First-principles data

With r2SCAN+SOC, we obtain for a neutral Hf vacancy (site 3 of 4) in Hf4Zr4C7N (Cm) (48-atom cell) a DOS near E$_F$ (about ±0.4 eV) of 0.264 states/eV per atom. Calculations on a neutral Sn-on-Ge antisite (site 5 of 5) in SnGe11 (C222) (24-atom cell) with DFT (PBEsol) yield a DOS near E$_F$ (about ±0.4 eV) of 0.061 states/eV per atom. Calculations on Cd substituting for Al (site 5 of 5) in TiNiAl5 (R3m) (1 in 20) with mBEEF yield a DOS near E$_F$ (about ±0.4 eV) of 0.503 states/eV per atom. With HISS, we obtain for C1 Ge3 Si4 (Cm, No. 8) a DOS near E$_F$ (about ±0.4 eV) of 0.021 states/eV per atom.